Compound	Symmetry	Case	Functional	E_strained − E_unstrained [meV per atom]	Average in-plane normal stress (+ tensile, − compressive) [GPa]
Sr2BiTaO6	R-3	+2% biaxial strain in the (0001) plane	GGA-PBEsol	9.713	5.397
Bi2 Ga1 O6 Sc1	#148	-1% biaxial strain in the (0001) plane	GGA-PBEsol	2.736	-3.328